Relaxed structures from a DFT study of SiH2CH3 adsorbed on Si-terminated NiSi2(111) precovered with 1.7 PF3 per nm²

They can include metastable forms and reference structures, such as a clean host or a free molecule. Learned potentials proposed many of the starting structures, and made any amorphous part.

A slab (CF6H5Ni36P2Si73), relaxed in rev-vdW-DF2 with the first 54 atoms held:
123
Lattice="11.5344 0 0 -5.7672 9.9891 0 0 0 27.5" pbc="T T F"
Si 0 2.22 6
Si 3.845 2.22 6
Si 7.69 2.22 6
Si -1.922 5.55 6
Si 1.922 5.55 6
Si 5.767 5.55 6
Si -3.845 8.879 6
Si 0 8.879 6
Si 3.845 8.879 6
Ni 1.922 1.11 6.785
Ni 5.767 1.11 6.785
Ni 9.612 1.11 6.785
Ni 0 4.44 6.785
Ni 3.845 4.44 6.785
Ni 7.69 4.44 6.785
Ni -1.922 7.769 6.785
Ni 1.922 7.769 6.785
Ni 5.767 7.769 6.785
Si 0 0 7.57
Si 3.845 0 7.57
Si 7.69 0 7.57
Si -1.922 3.33 7.57
Si 1.922 3.33 7.57
Si 5.767 3.33 7.57
Si -3.845 6.659 7.57
Si 0 6.659 7.57
Si 3.845 6.659 7.57
Si 1.922 1.11 9.139
Si 5.767 1.11 9.139
Si 9.612 1.11 9.139
Si 0 4.44 9.139
Si 3.845 4.44 9.139
Si 7.69 4.44 9.139
Si -1.922 7.769 9.139
Si 1.922 7.769 9.139
Si 5.767 7.769 9.139
Ni 0 0 9.924
Ni 3.845 0 9.924
Ni 7.69 0 9.924
Ni -1.922 3.33 9.924
Ni 1.922 3.33 9.924
Ni 5.767 3.33 9.924
Ni -3.845 6.659 9.924
Ni 0 6.659 9.924
Ni 3.845 6.659 9.924
Si 0 2.22 10.709
Si 3.845 2.22 10.709
Si 7.69 2.22 10.709
Si -1.922 5.55 10.709
Si 1.922 5.55 10.709
Si 5.767 5.55 10.709
Si -3.845 8.879 10.709
Si 0 8.879 10.709
Si 3.845 8.879 10.709
Si -1.891 3.308 12.275
Si 1.959 3.308 12.275
Si 5.8 3.31 12.283
Si -3.814 6.638 12.275
Si 0.033 6.639 12.268
Si 3.882 6.638 12.275
Si -5.735 9.971 12.284
Si -1.889 9.972 12.275
Si 1.956 9.972 12.275
Ni -1.886 5.529 13.046
Ni 1.958 5.529 13.046
Ni 0.036 8.856 13.043
Ni 0.036 2.209 13.057
Ni 3.88 2.198 13.07
Ni 7.727 2.198 13.071
Ni 5.804 5.529 13.069
Ni -3.801 8.854 13.058
Ni 3.873 8.854 13.057
Si 5.805 1.083 13.84
Si 3.881 4.418 13.842
Si 7.73 4.418 13.844
Si 1.957 1.086 13.861
Si 9.655 1.086 13.86
Si 0.038 4.427 13.855
Si -1.877 7.742 13.854
Si 1.953 7.742 13.853
Si 5.805 7.751 13.856
Si 0.055 2.233 15.443
Si -1.893 5.503 15.428
Si 2.003 5.503 15.428
Si -3.752 8.827 15.444
Si 3.862 8.828 15.443
Si 0.055 8.873 15.425
Si 3.894 2.183 15.475
Si 7.751 2.183 15.476
Si 5.823 5.528 15.474
Ni 5.823 1.062 16.125
Ni 3.892 4.413 16.131
Ni 7.754 4.413 16.131
Ni 1.967 1.073 16.162
Ni 9.679 1.073 16.162
Ni 0.056 4.428 16.163
Ni -1.851 7.728 16.162
Ni 1.962 7.727 16.16
Ni 5.823 7.752 16.156
Si 0.056 6.628 16.822
Si -5.712 9.959 16.81
Si -1.871 3.303 16.941
Si 1.98 3.302 16.939
Si 5.823 3.293 16.9
Si -3.788 6.625 16.935
Si 3.897 6.625 16.934
Si -1.862 9.957 16.939
Si 1.971 9.956 16.939
Si 5.819 3.179 19.244
P 0.056 6.644 19.247
P 5.819 9.892 19.162
H 4.596 2.405 19.64
H 7.032 2.389 19.644
H 6.727 5.441 19.761
H 4.944 5.455 19.757
F 0.052 1.263 19.948
F -4.514 9.172 19.875
F 4.617 9.173 19.875
F -1.145 5.953 19.992
F 1.26 5.954 19.988
F 0.056 8.036 19.978
C 5.83 4.876 20.057
H 5.827 4.778 21.153

A slab (CF6H5Ni36P2Si73), relaxed in rev-vdW-DF2 with the first 54 atoms held:
123
Lattice="11.5344 0 0 -5.7672 9.9891 0 0 0 27.5" pbc="T T F"
Si 0 2.22 6
Si 3.845 2.22 6
Si 7.69 2.22 6
Si -1.922 5.55 6
Si 1.922 5.55 6
Si 5.767 5.55 6
Si -3.845 8.879 6
Si 0 8.879 6
Si 3.845 8.879 6
Ni 1.922 1.11 6.785
Ni 5.767 1.11 6.785
Ni 9.612 1.11 6.785
Ni 0 4.44 6.785
Ni 3.845 4.44 6.785
Ni 7.69 4.44 6.785
Ni -1.922 7.769 6.785
Ni 1.922 7.769 6.785
Ni 5.767 7.769 6.785
Si 0 0 7.57
Si 3.845 0 7.57
Si 7.69 0 7.57
Si -1.922 3.33 7.57
Si 1.922 3.33 7.57
Si 5.767 3.33 7.57
Si -3.845 6.659 7.57
Si 0 6.659 7.57
Si 3.845 6.659 7.57
Si 1.922 1.11 9.139
Si 5.767 1.11 9.139
Si 9.612 1.11 9.139
Si 0 4.44 9.139
Si 3.845 4.44 9.139
Si 7.69 4.44 9.139
Si -1.922 7.769 9.139
Si 1.922 7.769 9.139
Si 5.767 7.769 9.139
Ni 0 0 9.924
Ni 3.845 0 9.924
Ni 7.69 0 9.924
Ni -1.922 3.33 9.924
Ni 1.922 3.33 9.924
Ni 5.767 3.33 9.924
Ni -3.845 6.659 9.924
Ni 0 6.659 9.924
Ni 3.845 6.659 9.924
Si 0 2.22 10.709
Si 3.845 2.22 10.709
Si 7.69 2.22 10.709
Si -1.922 5.55 10.709
Si 1.922 5.55 10.709
Si 5.767 5.55 10.709
Si -3.845 8.879 10.709
Si 0 8.879 10.709
Si 3.845 8.879 10.709
Si -1.891 3.309 12.275
Si 1.959 3.309 12.276
Si 5.801 3.31 12.282
Si -3.813 6.638 12.275
Si 0.035 6.639 12.266
Si 3.881 6.638 12.276
Si -5.733 9.969 12.28
Si -1.888 9.972 12.275
Si 1.956 9.971 12.275
Ni 0.038 2.207 13.048
Ni -1.882 5.534 13.049
Ni 0.034 8.851 13.049
Ni 3.881 2.2 13.074
Ni 7.725 2.198 13.072
Ni 1.956 5.53 13.056
Ni 5.803 5.527 13.073
Ni -3.799 8.853 13.054
Ni 3.875 8.852 13.05
Si 5.806 1.078 13.84
Si 0.036 4.421 13.846
Si 3.877 4.421 13.842
Si 7.736 4.421 13.841
Si 1.956 7.747 13.849
Si 1.954 1.083 13.856
Si 9.658 1.083 13.855
Si -1.878 7.744 13.858
Si 5.807 7.754 13.854
Si 0.057 2.22 15.434
Si -1.866 5.519 15.431
Si 1.982 5.515 15.444
Si -3.755 8.83 15.438
Si 0.057 8.845 15.432
Si 3.874 8.83 15.437
Si 3.894 2.182 15.48
Si 7.751 2.185 15.474
Si 5.824 5.528 15.478
Ni 5.823 1.054 16.121
Ni 0.051 4.413 16.143
Ni 3.891 4.414 16.125
Ni 7.765 4.42 16.122
Ni 1.973 7.736 16.149
Ni 1.964 1.065 16.157
Ni 9.681 1.071 16.154
Ni -1.854 7.732 16.168
Ni 5.828 7.757 16.154
Si -5.713 9.959 16.827
Si -1.872 3.298 16.919
Si 1.977 3.293 16.93
Si 5.83 3.293 16.892
Si -3.79 6.625 16.911
Si 0.059 6.625 16.876
Si 3.906 6.627 16.933
Si -1.863 9.963 16.92
Si 1.976 9.96 16.918
Si 5.968 3.156 19.237
P 5.79 9.928 19.194
P 1.817 5.537 19.331
H 7.143 2.26 19.5
H 4.725 2.469 19.712
H 5.448 5.55 19.715
H 7.204 5.237 19.802
F 0.009 1.314 19.944
F -4.554 9.221 19.931
F 4.576 9.217 19.886
C 6.211 4.833 20.05
F 0.541 4.905 20.063
F 1.839 6.917 20.142
F 2.922 4.79 20.224
H 6.136 4.74 21.144

A slab (CF6H5Ni36P2Si73), relaxed in rev-vdW-DF2 with the first 54 atoms held:
123
Lattice="11.5344 0 0 -5.7672 9.9891 0 0 0 27.5" pbc="T T F"
Si 0 2.22 6
Si 3.845 2.22 6
Si 7.69 2.22 6
Si -1.922 5.55 6
Si 1.922 5.55 6
Si 5.767 5.55 6
Si -3.845 8.879 6
Si 0 8.879 6
Si 3.845 8.879 6
Ni 1.922 1.11 6.785
Ni 5.767 1.11 6.785
Ni 9.612 1.11 6.785
Ni 0 4.44 6.785
Ni 3.845 4.44 6.785
Ni 7.69 4.44 6.785
Ni -1.922 7.769 6.785
Ni 1.922 7.769 6.785
Ni 5.767 7.769 6.785
Si 0 0 7.57
Si 3.845 0 7.57
Si 7.69 0 7.57
Si -1.922 3.33 7.57
Si 1.922 3.33 7.57
Si 5.767 3.33 7.57
Si -3.845 6.659 7.57
Si 0 6.659 7.57
Si 3.845 6.659 7.57
Si 1.922 1.11 9.139
Si 5.767 1.11 9.139
Si 9.612 1.11 9.139
Si 0 4.44 9.139
Si 3.845 4.44 9.139
Si 7.69 4.44 9.139
Si -1.922 7.769 9.139
Si 1.922 7.769 9.139
Si 5.767 7.769 9.139
Ni 0 0 9.924
Ni 3.845 0 9.924
Ni 7.69 0 9.924
Ni -1.922 3.33 9.924
Ni 1.922 3.33 9.924
Ni 5.767 3.33 9.924
Ni -3.845 6.659 9.924
Ni 0 6.659 9.924
Ni 3.845 6.659 9.924
Si 0 2.22 10.709
Si 3.845 2.22 10.709
Si 7.69 2.22 10.709
Si -1.922 5.55 10.709
Si 1.922 5.55 10.709
Si 5.767 5.55 10.709
Si -3.845 8.879 10.709
Si 0 8.879 10.709
Si 3.845 8.879 10.709
Si -1.886 3.308 12.275
Si 1.956 3.311 12.283
Si 5.799 3.309 12.275
Si -3.811 6.641 12.268
Si 0.037 6.638 12.275
Si 3.876 6.639 12.275
Si -5.733 9.973 12.275
Si -1.888 9.973 12.275
Si 1.954 9.97 12.284
Ni -1.887 5.529 13.046
Ni 5.805 5.531 13.043
Ni -3.809 8.858 13.046
Ni 0.036 2.199 13.069
Ni 3.882 2.199 13.071
Ni 7.725 2.208 13.057
Ni 1.959 5.53 13.07
Ni 0.027 8.853 13.057
Ni 3.888 8.854 13.058
Si 1.961 1.085 13.844
Si 0.036 4.419 13.842
Si 3.887 4.421 13.84
Si 5.809 1.085 13.86
Si 9.647 1.086 13.857
Si 7.728 4.427 13.853
Si -1.892 7.743 13.855
Si 5.813 7.743 13.854
Si 1.96 7.751 13.861
Si 7.743 2.23 15.443
Si -1.842 5.503 15.428
Si 5.8 5.505 15.425
Si 0.015 8.825 15.443
Si 3.936 8.825 15.444
Si -3.79 8.878 15.428
Si 0.046 2.182 15.474
Si 3.907 2.185 15.476
Si 1.979 5.526 15.475
Ni 1.977 1.068 16.132
Ni 0.046 4.412 16.131
Ni 3.914 4.416 16.125
Ni 5.832 1.071 16.162
Ni 9.654 1.07 16.156
Ni 7.745 4.426 16.16
Ni -1.885 7.727 16.164
Ni 1.976 7.75 16.162
Ni 5.839 7.728 16.162
Si -3.791 6.627 16.823
Si 1.976 9.956 16.81
Si -1.867 3.301 16.934
Si 1.982 3.3 16.9
Si 5.82 3.304 16.939
Si 0.052 6.623 16.939
Si 3.903 6.624 16.939
Si -5.709 9.957 16.935
Si -1.874 9.958 16.941
P 7.798 0.007 19.161
Si 2.08 3.367 19.244
P -3.812 6.617 19.25
H 3.367 2.707 19.646
H 2.145 4.815 19.635
H 0.563 1.459 19.768
H -0.33 3.003 19.764
F 7.818 1.408 19.871
F 0.853 9.316 19.948
F 3.254 9.318 19.876
F -2.617 5.917 19.997
F 6.513 5.921 19.974
F -3.817 8.002 19.996
C 0.612 2.519 20.062
H 0.699 2.571 21.158

A slab (CF6H5Ni36P2Si73), relaxed in rev-vdW-DF2 with the first 54 atoms held:
123
Lattice="11.5344 0 0 -5.7672 9.9891 0 0 0 27.5" pbc="T T F"
Si 0 2.22 6
Si 3.845 2.22 6
Si 7.69 2.22 6
Si -1.922 5.55 6
Si 1.922 5.55 6
Si 5.767 5.55 6
Si -3.845 8.879 6
Si 0 8.879 6
Si 3.845 8.879 6
Ni 1.922 1.11 6.785
Ni 5.767 1.11 6.785
Ni 9.612 1.11 6.785
Ni 0 4.44 6.785
Ni 3.845 4.44 6.785
Ni 7.69 4.44 6.785
Ni -1.922 7.769 6.785
Ni 1.922 7.769 6.785
Ni 5.767 7.769 6.785
Si 0 0 7.57
Si 3.845 0 7.57
Si 7.69 0 7.57
Si -1.922 3.33 7.57
Si 1.922 3.33 7.57
Si 5.767 3.33 7.57
Si -3.845 6.659 7.57
Si 0 6.659 7.57
Si 3.845 6.659 7.57
Si 1.922 1.11 9.139
Si 5.767 1.11 9.139
Si 9.612 1.11 9.139
Si 0 4.44 9.139
Si 3.845 4.44 9.139
Si 7.69 4.44 9.139
Si -1.922 7.769 9.139
Si 1.922 7.769 9.139
Si 5.767 7.769 9.139
Ni 0 0 9.924
Ni 3.845 0 9.924
Ni 7.69 0 9.924
Ni -1.922 3.33 9.924
Ni 1.922 3.33 9.924
Ni 5.767 3.33 9.924
Ni -3.845 6.659 9.924
Ni 0 6.659 9.924
Ni 3.845 6.659 9.924
Si 0 2.22 10.709
Si 3.845 2.22 10.709
Si 7.69 2.22 10.709
Si -1.922 5.55 10.709
Si 1.922 5.55 10.709
Si 5.767 5.55 10.709
Si -3.845 8.879 10.709
Si 0 8.879 10.709
Si 3.845 8.879 10.709
Si -1.889 3.31 12.277
Si 1.954 3.31 12.274
Si 5.802 3.309 12.274
Si -3.809 6.639 12.274
Si 0.032 6.639 12.274
Si 3.88 6.639 12.263
Si -5.734 9.971 12.273
Si -1.889 9.97 12.277
Si 1.956 9.971 12.274
Ni 0.034 2.199 13.07
Ni 3.879 2.205 13.06
Ni 7.727 2.2 13.069
Ni -1.885 5.526 13.07
Ni 1.966 5.533 13.055
Ni 5.799 5.531 13.057
Ni 3.881 8.849 13.054
Ni -3.814 8.857 13.059
Ni 0.041 8.856 13.059
Si 9.65 1.078 13.833
Si 0.047 4.421 13.833
Si 7.723 4.42 13.838
Si 1.964 1.086 13.853
Si 5.801 1.086 13.852
Si 3.884 4.419 13.856
Si 1.962 7.746 13.854
Si 5.805 7.745 13.855
Si -1.884 7.752 13.851
Si 3.899 2.194 15.445
Si 1.983 5.519 15.434
Si 5.823 5.517 15.437
Si -3.795 8.845 15.444
Si 0.06 8.843 15.446
Si 3.902 8.841 15.432
Si 0.056 2.188 15.465
Si 7.741 2.183 15.465
Si -1.866 5.521 15.468
Ni 9.667 1.057 16.118
Ni 0.074 4.417 16.117
Ni 7.733 4.412 16.127
Ni 1.982 1.076 16.159
Ni 5.815 1.073 16.157
Ni 3.902 4.41 16.166
Ni -1.869 7.746 16.155
Ni 1.982 7.735 16.162
Ni 5.822 7.733 16.164
Si -1.862 3.295 16.885
Si 1.97 3.305 16.898
Si 5.829 3.301 16.897
Si -3.789 6.615 16.898
Si 0.055 6.617 16.894
Si 3.9 6.628 16.875
Si -5.723 9.96 16.89
Si -1.87 9.959 16.872
Si 1.987 9.959 16.89
Si -1.73 3.274 19.232
H -0.42 2.617 19.557
H 8.333 1.32 19.726
H -1.668 4.706 19.674
H 7.411 2.844 19.779
F -3.516 8.9 19.842
F 0.065 9.161 19.772
C 8.37 2.373 20.043
F 6.04 7.589 20.191
P -0.269 7.665 20.229
P -5.031 9.108 20.313
F 1.236 7.175 20.43
H 8.475 2.401 21.138
F -0.578 7.992 21.76
F -4.749 9.112 21.881
